Simulation summary

We ran PBEsol+DMFT on aluminum substituting for zinc (Al(Zn)) in Ca3Ni2Zn2Sb4 (P-3m1) (1 in 6) and found that its largest long-lived d-shell local moment in the paramagnetic state is 0.267 μB and its largest instantaneous d-shell magnetic moment is 0.940 μB.

When FGT (Fe3GeTe2) (P63/mmc) is calculated with PBEsol+DMFT, the largest long-lived d-shell local moment in the paramagnetic state is 1.852 μB and the largest instantaneous d-shell magnetic moment is 2.366 μB.

We ran PBEsol+DMFT on nickel substituting for copper (Ni(Cu)) (site 1 of 2) in famatinite Cu3SbS4 (1 in 12) and found that its largest long-lived d-shell local moment in the paramagnetic state is 0.493 μB and its largest instantaneous d-shell magnetic moment is 1.065 μB.

We ran PBEsol+DMFT on the (11-20) SrCoNi2 surface (R-3m) (6.0 Å film) and found that its largest long-lived d-shell local moment in the paramagnetic state is 1.597 μB and its largest instantaneous d-shell magnetic moment is 1.812 μB.

When the (110) surface of MnFe3CoNi (P4mm) (3.5 Å film) is calculated with PBEsol+DMFT, the largest long-lived d-shell local moment in the paramagnetic state is 3.785 μB and the largest instantaneous d-shell magnetic moment is 3.891 μB.

We ran PBEsol+DMFT on Ag2NiAlTe4 (C2) and found that its largest long-lived d-shell local moment in the paramagnetic state is 0.267 μB, its largest instantaneous d-shell magnetic moment is 1.037 μB and its quasiparticle mass enhancement factor m*/m_b is 1.315.

When delafossite RhPdO2 is calculated with PBEsol+DMFT, the largest long-lived d-shell local moment in the paramagnetic state is 0.137 μB and the largest instantaneous d-shell magnetic moment is 1.033 μB.

When Ta substituting for Sc in Sc2Pt9Ni (P4/mmm) (1 in 4) is calculated with PBEsol+DMFT, the largest long-lived d-shell local moment in the paramagnetic state is 0.597 μB and the largest instantaneous d-shell magnetic moment is 1.100 μB.

We ran PBEsol+DMFT on Cr2AgS4 (C2/m) and found that its largest long-lived d-shell local moment in the paramagnetic state is 2.918 μB and its largest instantaneous d-shell magnetic moment is 3.196 μB.

We ran PBEsol+DMFT on Ti substituting for Ga in L12 Fe3Ga (Pm-3m) (25% Ti) and found that its largest long-lived d-shell local moment in the paramagnetic state is 1.516 μB and its largest instantaneous d-shell magnetic moment is 2.198 μB.

When Mn substituting for V in Nb3VS6 (P6322) (1 in 4) is calculated with PBEsol+DMFT, the largest long-lived d-shell local moment in the paramagnetic state is 4.082 μB and the largest instantaneous d-shell magnetic moment is 4.173 μB.

We ran PBEsol+DMFT on the (010) surface of MgRuGa2 (P21/c) (11.1 Å film) and found that its largest long-lived d-shell local moment in the paramagnetic state is 0.173 μB, its largest instantaneous d-shell magnetic moment is 1.422 μB and its quasiparticle mass enhancement factor m*/m_b is 1.098.

We ran PBEsol+DMFT on the (100) CoNi4Cu5 surface (C2/m) (6.2 Å film) and found that its largest long-lived d-shell local moment in the paramagnetic state is 1.386 μB, its largest instantaneous d-shell magnetic moment is 1.758 μB and its quasiparticle mass enhancement factor m*/m_b is 3.291.

We ran PBEsol+DMFT on a neutral cobalt vacancy defect (Vac(Co)) (next to 12 Co) in CrCo7 (Fm-3m) (32-atom cell) and found that its largest long-lived d-shell local moment in the paramagnetic state is 1.209 μB and its largest instantaneous d-shell magnetic moment is 2.464 μB.

When a (100) film of MgNi2Si2 (about 11 Å thick (on the ordered crystal's own axes), with In for the outermost Mg) is calculated with PBEsol+DMFT, the largest long-lived d-shell local moment in the paramagnetic state is 0.051 μB, the largest instantaneous d-shell magnetic moment is 0.965 μB and the quasiparticle mass enhancement factor m*/m_b is 1.127.

We ran PBEsol+DMFT on iodine substituting for selenium (I(Se)) (next to 2 Mn) in CsGdMnSe3 (Cmcm) (1 in 18) (remark: not the ground state) and found that its largest long-lived d-shell local moment in the paramagnetic state is 4.684 μB and its largest instantaneous d-shell magnetic moment is 4.720 μB.

We ran PBEsol+DMFT on LaNiO3 (R-3c) and found that its largest long-lived d-shell local moment in the paramagnetic state is 0.536 μB, its largest instantaneous d-shell magnetic moment is 1.341 μB and its quasiparticle mass enhancement factor m*/m_b is 2.622.

When a neutral tin-on-platinum antisite defect (Sn(Pt)) (8-fold site) in Pt2Ni3Sn4 (P3m1) (36-atom cell) is calculated with PBEsol+DMFT, the largest long-lived d-shell local moment in the paramagnetic state is 0.070 μB and the largest instantaneous d-shell magnetic moment is 0.974 μB.

When the (010) Sc2NiAs surface (Amm2) (3.7 Å film) is calculated with PBEsol+DMFT, the largest long-lived d-shell local moment in the paramagnetic state is 0.027 μB, the largest instantaneous d-shell magnetic moment is 1.016 μB and the quasiparticle mass enhancement factor m*/m_b is 1.033.

We ran PBEsol+DMFT on La2Pt3MnSi4 (P-4m2) and found that its largest long-lived d-shell local moment in the paramagnetic state is 3.044 μB and its largest instantaneous d-shell magnetic moment is 3.322 μB.

When arsenic substituting for gold (As(Au)) in A15 V3Au (1 in 8) is calculated with PBEsol+DMFT, the largest long-lived d-shell local moment in the paramagnetic state is 0.555 μB and the largest instantaneous d-shell magnetic moment is 1.990 μB.

When TiTa3Co8 (P-4m2) is calculated with PBEsol+DMFT, the largest long-lived d-shell local moment in the paramagnetic state is 0.289 μB and the largest instantaneous d-shell magnetic moment is 1.621 μB.

When cubic strontium ferrate(IV) is calculated with PBEsol+DMFT, the largest long-lived d-shell local moment in the paramagnetic state is 3.698 μB and the largest instantaneous d-shell magnetic moment is 3.867 μB.

We ran PBEsol+DMFT on Ni5Ag3 (Cmmm) and found that its largest long-lived d-shell local moment in the paramagnetic state is 0.426 μB, its largest instantaneous d-shell magnetic moment is 1.020 μB and its quasiparticle mass enhancement factor m*/m_b is 2.895.